{"compound": "ordered Hf₀.₅Ti₀.₅N", "space_group": "P4/mmm", "system": "+2.4% shear strain between [100] and [001]", "method": "LAK", "density of states within about 0.2 eV of the Fermi level [states/eV per atom]": 0.408, "mean Fermi velocity [10⁵ m/s]": 7.384, "energy relative to the unstrained cell [meV/atom]": 2.787, "shear stress [GPa]": 3.520}